Calculated properties

Task: estimate the GGA-PBEsol result for Si replacing Ge (SiGe) in Fe3Ge (Pm-3m) (25% Si doping).
Answer: density of states N(E) averaged over approximately E_F ± 0.4 eV 0.938 states/eV per atom, degree of spin polarisation around E_F -51.73 %, net spin magnetic moment per cell 24.83 μ_B and max. atomic spin moment m_s 2.083 μ_B

Task: estimate the r2SCAN+SOC result for ZrW6B7 (P-1) (close pair).
Answer: density of states N(E) averaged over approximately E_F ± 0.4 eV 0.344 states/eV per atom

Task: estimate the GGA-PBEsol result for TaW5 (C2/m).
Answer: density of states N(E) averaged over approximately E_F ± 0.4 eV 0.403 states/eV per atom

Task: estimate the vdW-DF2 result for ordered Sn0.5Ge0.5 (R3m).
Answer: density of states N(E) averaged over approximately E_F ± 0.4 eV 0.075 states/eV per atom

Task: estimate the TM result for Hf2ZrAgN (P2/m).
Answer: density of states N(E) averaged over approximately E_F ± 0.4 eV 0.531 states/eV per atom

Q: What does DFT-LDA give for La2Y3ScTe6 (P-1)?
A: The density of states N(E) averaged over approximately E_F ± 0.4 eV is 0.667 states/eV per atom.

Q: What does HSE06 hybrid DFT give for neutral Y on the Mg site (YMg) in MgY4AuZn2 (R-3m) (32-atom supercell)?
A: The density of states N(E) averaged over approximately E_F ± 0.4 eV is 0.595 states/eV per atom.

Q: What does r2SCAN+rVV10 give for Co7B3 (P6_3mc)?
A: The density of states N(E) averaged over approximately E_F ± 0.4 eV is 0.653 states/eV per atom, the degree of spin polarisation around E_F is -56.19 % and the max. atomic spin moment m_s is 1.600 μ_B.

Task: estimate the r2SCAN meta-GGA result for the neutral Sn vacancy (VSn) in Pd4NiCuSn2 (Pmmm) (32-atom supercell) (remark: doubtful: the average over energy may be far from the value at the Fermi level itself, and can even change the other way).
Answer: density of states N(E) averaged over approximately E_F ± 0.4 eV 0.409 states/eV per atom

Task: estimate the HSE12s result for ordered Mg0.5Zn1.5LaAl2 (P-4m2).
Answer: density of states N(E) averaged over approximately E_F ± 0.4 eV 0.274 states/eV per atom

Q: What does GGA-PBEsol give for Li replacing Cu (LiCu) in PdCu4Sb (F-43m) (1 out of 16)?
A: The density of states N(E) averaged over approximately E_F ± 0.4 eV is 0.415 states/eV per atom.

Q: What does DFT-LDA give for hexagonal NbB2?
A: The density of states N(E) averaged over approximately E_F ± 0.4 eV is 0.331 states/eV per atom.

Task: estimate the r2SCAN meta-GGA result for B replacing Se (BSe) in rock-salt ScSe (Fm-3m) (1 out of 16).
Answer: density of states N(E) averaged over approximately E_F ± 0.4 eV 0.584 states/eV per atom

Task: estimate the GGA-PBEsol result for Zn substituting for Cu in theta-CuGa2 (P4/mmm) (1 in 8).
Answer: density of states N(E) averaged over approximately E_F ± 0.4 eV 0.266 states/eV per atom

Q: What does OFR2 give for ordered Cd0.5Zn0.5Sn3O4 (Pm)?
A: The density of states N(E) averaged over approximately E_F ± 0.4 eV is 0.138 states/eV per atom.

Task: estimate the r2SCAN meta-GGA result for Zr replacing Ti (ZrTi) (14-fold site) in Ti2Sn (P6_3/mmc) (1 out of 24).
Answer: density of states N(E) averaged over approximately E_F ± 0.4 eV 0.769 states/eV per atom

Task: estimate the HSE03 result for La4Pt3Ag (Pmm2).
Answer: density of states N(E) averaged over approximately E_F ± 0.4 eV 0.698 states/eV per atom

Task: estimate the HSE06 hybrid DFT result for MoVSe2Te2 (P3m1).
Answer: density of states N(E) averaged over approximately E_F ± 0.4 eV 0.092 states/eV per atom, degree of spin polarisation around E_F 72.01 % and max. atomic spin moment m_s 1.310 μ_B

Task: estimate the HSE06 hybrid DFT result for Ru2PtAl3 (Cmmm).
Answer: density of states N(E) averaged over approximately E_F ± 0.4 eV 0.181 states/eV per atom

Q: What does r2SCAN meta-GGA give for Zn substituting for Si in YCo9Si2 (I41/amd) (1 in 4)?
A: The density of states N(E) averaged over approximately E_F ± 0.4 eV is 0.934 states/eV per atom, the degree of spin polarisation around E_F is -57.22 %, the net spin magnetic moment per cell is 25.85 μ_B and the max. atomic spin moment m_s is 1.749 μ_B.

Task: estimate the r2SCAN meta-GGA result for Ge replacing C (GeC) (site 7 of 7) in TaSi6C7 (R3m) (14.3% Ge doping).
Answer: density of states N(E) averaged over approximately E_F ± 0.4 eV 0.184 states/eV per atom

Q: What does vdW-DF2 give for Ga replacing Sn (GaSn) in Pd2AuSn (P4/mmm) (1 out of 8)?
A: The density of states N(E) averaged over approximately E_F ± 0.4 eV is 0.489 states/eV per atom.

Task: estimate the HSE06 hybrid DFT result for neutral Te on the Hf site (TeHf) in HfZrCTe (P-3m1) (32-atom supercell).
Answer: density of states N(E) averaged over approximately E_F ± 0.4 eV 0.230 states/eV per atom

Task: estimate the GAM result for neutral Mo on the P site (MoP) (site 4 of 7) in Ta2W2Mo3P7 (P3m1) (56-atom supercell).
Answer: density of states N(E) averaged over approximately E_F ± 0.4 eV 0.377 states/eV per atom